DFT results

hafnium titanate (I-4m2), O-site F (next to 2 Hf and 1 Ti), 1 of 20 replaced by DFT (PBE) (remark: doubtful) → net spin moment of the cell 0.111 μB, largest spin moment on one atom 0.023 μB
Al4ZnMgO8 (F-43m), O-site N (next to 3 Al and 1 Mg), 12.5% N doping by PBE+U → net spin moment of the cell 1 μB, largest spin moment on one atom 0.524 μB
Mo4S5Se3 (P3m1), Mo-site Bi (site 1 of 4), 1 of 12 replaced by DFT-LDA (remark: doubtful) → net spin moment of the cell 0.468 μB, largest spin moment on one atom 0.148 μB
B20 CoSi (P213), Al substituting for Si, 1 in 16 by DFT (PBE) (remark: doubtful) → net spin moment of the cell 0.275 μB, largest spin moment on one atom 0.020 μB
Ge3Si3N8 (C2), neutral vacancy on the Ge sublattice (site 1 of 2), calculated in a cell of 28 atoms by DFT (PBEsol) (remark: doubtful) → net spin moment of the cell 4 μB
Zn2InAl3O8 (Cm), neutral Al vacancy (site 2 of 3), 28-atom cell by DFT (PBEsol) → net spin moment of the cell 2.998 μB, largest spin moment on one atom 0.380 μB
Mg3In2SiO8 (P1), neutral In vacancy (site 1 of 2), 28-atom cell by r2SCAN meta-GGA → net spin moment of the cell 3.001 μB, largest spin moment on one atom 0.623 μB
SnOS (P213), Sn-site Sc, 1 of 8 replaced by DFT (PBE) (remark: doubtful) → net spin moment of the cell 0.001 μB, largest spin moment on one atom 0.000 μB
GeSiN2O (P1), Ge-site Al, 1 of 7 replaced by DFT (PBEsol) (remark: doubtful: it relaxed to a cell whose proportions differ from the given one's by over 8%) → net spin moment of the cell 1 μB, largest spin moment on one atom 0.134 μB
TiSiC2 (P3m1), C-site N (site 6 of 6), 1 of 24 replaced by DFT (PBEsol) (remark: doubtful) → net spin moment of the cell 0.246 μB, largest spin moment on one atom 0.023 μB
Sc3In2N5 (C2/m), Pb substituting for Sc (site 1 of 2), 1 in 9 by DFT-LDA (remark: doubtful) → net spin moment of the cell 0.015 μB, largest spin moment on one atom 0.002 μB
zincblende SiGe, Si-site Mn, 1 of 27 replaced by DFT (PBE) → net spin moment of the cell 3 μB, largest spin moment on one atom 3.188 μB
ZnCd2S2Se (P3m1), S-site As (next to 3 Cd and 1 Zn), 12.5% As doping by DFT (PBE) (remark: doubtful: the moment doesn't fit the electron count, so bands are partly filled on this k-mesh) → net spin moment of the cell 0.778 μB, largest spin moment on one atom 0.160 μB
quartz-type germania, Ge-site Al, 11.1% Al doping by DFT-LDA → net spin moment of the cell 1 μB, largest spin moment on one atom 0.231 μB
InAlAsSb (P3m1), neutral In vacancy (next to 4 As), 36-atom cell by DFT-LDA (remark: doubtful: the moment doesn't fit the electron count, so bands are partly filled on this k-mesh) → net spin moment of the cell 0.745 μB, largest spin moment on one atom 0.317 μB
GaInP2 (Cm), neutral vacancy on the Ga sublattice (site 1 of 3), calculated in a cell of 36 atoms by r2SCAN meta-GGA (remark: doubtful: the moment doesn't fit the electron count, so bands are partly filled on this k-mesh) → net spin moment of the cell 1.725 μB, largest spin moment on one atom 0.236 μB
Zn2AsBr, Se substituting for As in a sheet, 1 in 9 by DFT-LDA (remark: doubtful) → net spin moment of the cell 0.500 μB, largest spin moment on one atom 0.128 μB
In3GaSe4 (P3m1), neutral Ga vacancy, 32-atom cell by PBE+D3 (remark: doubtful: the moment doesn't fit the electron count, so bands are partly filled on this k-mesh) → net spin moment of the cell 0.759 μB, largest spin moment on one atom 0.110 μB
β-Ge3N4 (P63/m), neutral N interstitial, 28-atom cell by DFT (PBE) → net spin moment of the cell 1 μB, largest spin moment on one atom 0.311 μB
WNbS4 (P-6m2), Nb-site vanadium, 1 of 4 replaced by r2SCAN meta-GGA (remark: doubtful) → net spin moment of the cell 2.168 μB
AlSb (Cmc21), neutral Al vacancy, under -1% of biaxial strain in the (10-10) plane, 32-atom cell by DFT (PBE) (remark: doubtful) → net spin moment of the cell 0.248 μB, largest spin moment on one atom 0.022 μB
Hf2ZrBa3O9 (P4/mmm), neutral vacancy on the Hf sublattice, calculated in a cell of 30 atoms by r2SCAN meta-GGA → net spin moment of the cell 3.905 μB, largest spin moment on one atom 0.528 μB
MnZnTe2 (P-4m2), neutral Mn-on-Zn antisite, 32-atom cell by DFT (PBEsol) → net spin moment of the cell 5 μB, largest spin moment on one atom 3.986 μB
Hf3ZrSe8 (C2/m), neutral Hf vacancy (site 2 of 2), 24-atom cell by DFT (PBE) (remark: doubtful: the moment doesn't fit the electron count, so bands are partly filled on this k-mesh) → net spin moment of the cell 2.137 μB, largest spin moment on one atom 0.366 μB